Calculated properties

FeCl3(H2O)2⁻ (aq), trigonal bipyramidal, quintet
functional: ωB97M-V/SMD//B3LYP-D4 with no outer waters
IAO partial charge of Fe: 1.28 e
IAO charge per coordinated Cl (avg.): -0.79 e
IAO charge per coordinated H2O (avg.): 0.05 e
max q_IAO(H): 0.418 e
Fe spin population: 3.74

FeF4(H2O)2⁻ (aq), sextet state, octahedral geometry
functional: ωB97M-V/SMD//B3LYP-D4 with no outer waters
IAO partial charge of Fe: 1.97 e
IAO charge per coordinated F (avg.): -0.78 e
IAO charge per coordinated H2O (avg.): 0.07 e
max q_IAO(H): 0.427 e
Fe spin population: 4.35

[Fe(C3H4N2)(H2O)5]2+ (solvent: water), octahedral, quintet, ligand bound by 1 ring N, protonated at ring N; ligand, in any protonation state: pyrazole
functional: ωB97M-V/SMD//B3LYP-D4 with no outer waters
IAO partial charge of Fe: 1.43 e
intrinsic atomic orbital charge on the pyrazole ligand: 0.12 e
IAO charge per coordinated H2O (avg.): 0.09 e
max q_IAO(H): 0.437 e
Fe spin population: 3.79

aqueous [FeF(H2O)5]²⁺, octahedral, sextet
functional: ωB97M-V/SMD//B3LYP-D4 with no outer waters
IAO partial charge of Fe: 1.99 e
F ligand charge (IAO): -0.68 e
IAO charge per coordinated H2O (avg.): 0.14 e
max q_IAO(H): 0.453 e
Fe spin population: 4.38

[Fe(NH3)2(H2O)4]2+ (solvent: water), octahedral environment, total spin 2
functional: ωB97M-V/SMD//B3LYP-D4 with no outer waters
IAO partial charge of Fe: 1.42 e
mean IAO partial charge per coordinated ammonia molecule: 0.13 e
IAO charge per coordinated H2O (avg.): 0.08 e
max q_IAO(H): 0.432 e
Fe spin population: 3.79

[Fe(CH3O3S)(H2O)5]2+ (solvent: water), octahedral, sextet, ligand bound by 1 sulfuryl O; ligand, in any protonation state: methanesulfonate
functional: ωB97M-V/SMD//B3LYP-D4 with no outer waters
IAO partial charge of Fe: 1.99 e
intrinsic atomic orbital charge on the methanesulfonate ligand: -0.67 e
IAO charge per coordinated H2O (avg.): 0.14 e
max q_IAO(H): 0.455 e
Fe spin population: 4.38

[Fe(C2H3N3)(H2O)5]³⁺ dissolved in water, octahedral, sextet, ligand bound by 1 ring N, protonated at ring N; ligand, in any protonation state: 1,2,4-triazole
functional: ωB97M-V/SMD//B3LYP-D4 with no outer waters
IAO partial charge of Fe: 2.00 e
intrinsic atomic orbital charge on the 1,2,4-triazole ligand: 0.27 e
IAO charge per coordinated H2O (avg.): 0.15 e
max q_IAO(H): 0.461 e
Fe spin population: 4.40

[Fe(C2O4)(H2O)4] in water, octahedral, quintet, ligand bound by 2 carboxyl O; ligand, in any protonation state: oxalate
functional: ωB97M-V/SMD//B3LYP-D4 with no outer waters
IAO partial charge of Fe: 1.42 e
intrinsic atomic orbital charge on the oxalate ligand: -1.76 e
IAO charge per coordinated H2O (avg.): 0.08 e
max q_IAO(H): 0.434 e
Fe spin population: 3.78

[Fe(C6H5O3)(H2O)4]2+ (solvent: water), octahedral, sextet, ligand bound by 1 carbonyl O and 1 phenolic O; ligand, in any protonation state: maltolate
functional: ωB97M-V/SMD//B3LYP-D4 with no outer waters
IAO partial charge of Fe: 1.89 e
intrinsic atomic orbital charge on the maltolate ligand: -0.40 e
IAO charge per coordinated H2O (avg.): 0.13 e
max q_IAO(H): 0.449 e
Fe spin population: 4.29

[Fe(H2O)6]2+ (solvent: water), octahedral environment, total spin 2
functional: ωB97M-V/SMD//B3LYP-D4 with no outer waters
IAO partial charge of Fe: 1.45 e
IAO charge per coordinated H2O (avg.): 0.09 e
max q_IAO(H): 0.437 e
Fe spin population: 3.80

FeF3(OH)(H2O)2⁻ (aq), distorted octahedral, sextet
functional: ωB97M-V/SMD//B3LYP-D4 with no outer waters
IAO partial charge of Fe: 1.93 e
IAO charge per coordinated F (avg.): -0.79 e
IAO fragment charge of the hydroxido ligand: -0.69 e
IAO charge per coordinated H2O (avg.): 0.06 e
max q_IAO(H): 0.424 e
Fe spin population: 4.32

aqueous [Fe(NO3)3(H2O)2], pentagonal bipyramidal, sextet, ligand bound by 5 O; ligand, in any protonation state: nitrate
functional: ωB97M-V/SMD//B3LYP-D4 with no outer waters
IAO partial charge of Fe: 1.90 e
IAO fragment charge averaged over the NO3 ligands: -0.71 e
IAO charge per coordinated H2O (avg.): 0.12 e
max q_IAO(H): 0.454 e
Fe spin population: 4.31

[Fe(C7H6N2)(OH)(H2O)4]2+ (solvent: water), octahedral, sextet, ligand bound by 1 ring N, protonated at ring N; ligand, in any protonation state: benzimidazole
functional: ωB97M-V/SMD//B3LYP-D4 with no outer waters
IAO partial charge of Fe: 1.89 e
intrinsic atomic orbital charge on the benzimidazole ligand: 0.20 e
IAO charge per coordinated H2O (avg.): 0.12 e
IAO fragment charge of the hydroxido ligand: -0.55 e
max q_IAO(H): 0.444 e
Fe spin population: 4.30

[FeCl3(OH)]2− in water, tetrahedral, quintet
functional: ωB97M-V/SMD//B3LYP-D4 with no outer waters
IAO partial charge of Fe: 1.26 e
IAO charge per coordinated Cl (avg.): -0.82 e
IAO fragment charge of the hydroxido ligand: -0.79 e
max q_IAO(H): 0.368 e
Fe spin population: 3.72

aqueous [Fe(NH3)6]²⁺, octahedral, quintet
functional: ωB97M-V/SMD//B3LYP-D4 with no outer waters
IAO partial charge of Fe: 1.38 e
mean IAO partial charge per coordinated ammonia molecule: 0.10 e
max q_IAO(H): 0.325 e
Fe spin population: 3.77

aqueous [Fe(C7H3NO4)(H2O)3]⁺, distorted octahedral, sextet, ligand bound by 2 carboxyl O and 1 ring N; ligand, in any protonation state: dipicolinate
functional: ωB97M-V/SMD//B3LYP-D4 with no outer waters
IAO partial charge of Fe: 1.92 e
intrinsic atomic orbital charge on the dipicolinate ligand: -1.32 e
IAO charge per coordinated H2O (avg.): 0.13 e
max q_IAO(H): 0.452 e
Fe spin population: 4.32

aqueous [Fe(NH3)2(OH)(H2O)2]⁺ ion, trigonal bipyramidal, quintet
functional: ωB97M-V/SMD//B3LYP-D4 with no outer waters
IAO partial charge of Fe: 1.37 e
mean IAO partial charge per coordinated ammonia molecule: 0.13 e
IAO fragment charge of the hydroxido ligand: -0.76 e
IAO charge per coordinated H2O (avg.): 0.07 e
max q_IAO(H): 0.428 e
Fe spin population: 3.75

aqueous [Fe(C3H2O4)(OH)(H2O)3], octahedral, sextet, ligand bound by 2 carboxyl O; ligand, in any protonation state: malonate
functional: ωB97M-V/SMD//B3LYP-D4 with no outer waters
IAO partial charge of Fe: 1.89 e
intrinsic atomic orbital charge on the malonate ligand: -1.57 e
IAO fragment charge of the hydroxido ligand: -0.62 e
IAO charge per coordinated H2O (avg.): 0.10 e
max q_IAO(H): 0.440 e
Fe spin population: 4.29

aqueous [FeCl(H2O)5]⁺ ion, octahedral environment, total spin 2
functional: ωB97M-V/SMD//B3LYP-D4 with no outer waters
IAO partial charge of Fe: 1.39 e
Cl ligand charge (IAO): -0.78 e
IAO charge per coordinated H2O (avg.): 0.08 e
max q_IAO(H): 0.431 e
Fe spin population: 3.78